Simulation summary

At the r2SCAN level, Mg3Hf5 (Pmm2) shows a perceptual lightness L* of 82, an a* coordinate in CIELAB color space of 1, a b* value of 3 and a C* (CIELAB color) of 3. At the r2SCAN level, LiTlSrF6 (P312) shows a CBM effective mass of 0.87 mₑ.